| compound | space group | case | method | remark | result |
|---|---|---|---|---|---|
| HfTa2Nb5N8 | P1 | neutral N vacancy (site 1 of 8), 32-atom cell | r2SCAN | - | D(E) averaged from about 0.4 eV below to about 0.4 eV above EF 0.254 states/eV per atom |
| Ge9C | R3m | (11-20) face, 7.8 Å film | r2SCAN | - | ionization potential 4.68 eV |
| Sc4GeCBi | P21/m | Sb on the Bi site, 1 in 4 | r2SCAN+SOC | doubtful: it includes the strain energy of another functional's geometry | substitution energy E_sub -0.74 eV |
| Co2NiAl | I-4m2 | - | PBEsol | - | magnetization M 0.65 μ_B/atom |
| IrSb | P63/mmc | (11-20) face, 6.0 Å film | PET-MAD-S 1.6 (machine-learned potential) | - | surface energy σ 1.28 J/m2 |
| PtSTe | C2/m | neutral Pt-on-S antisite, 36-atom cell, from the pure elements | HSE06+D3(BJ) | doubtful: it includes the strain energy of another functional's geometry | E_form 0.85 eV |
| ordered In0.4Ga0.6As0.2Sb0.8 | Imm2 | (010) face, 8.8 Å film | HSE06 | - | calculated energy band gap 0.87 eV |
| Zr4InGeN2 | P-6m2 | (11-20) surface, 4.9 Å film | r2SCAN | - | nearest-neighbor distance averaged over all atoms 2.321 Å; slab thickness between the outermost nuclei 3.260 Å; minimum interatomic distance 2.083 Å |